compound	space group	case	theory	onset of strong absorption (10 per μm) [eV]	reflectance at 589 nm [%]	refractive index at 589 nm	extinction coefficient at 589 nm	refractive index at 193 nm	extinction coefficient at 193 nm
LiRbGeF₆	P312	+3% biaxial strain in the (11-20) plane, other dimensions held	r2SCAN	7.913	2.395	1.366	0.000	1.459	0.000
PbN₃Br	P2₁/m	on the lattice of PbN3Cl	r2SCANh	3.918	18.44	2.505	0.000	2.181	1.854